Simulation summary

- A15 Nb3Ir, point defect Ga_Ir, 1 out of 8: r2SCAN+SOC substitutional energy 1.04 eV